Crystal & Case & Theory & Remark & E$_{seg}$ (vs. film center, < 0 favorable) [eV per Sr] \\
\hline
unsupported (-111) nanosheet comprising 6 cationic layers of m-ZrO$_{2}$ (P21/c) & bare, doped with 1 Sr for Zr and 1 O vacancy per 44 Å² cell, dopants in the second cation layer & r2SCAN+rVV10 & this method missed its lab check; includes a move of the O vacancy to the surface & -0.793 \\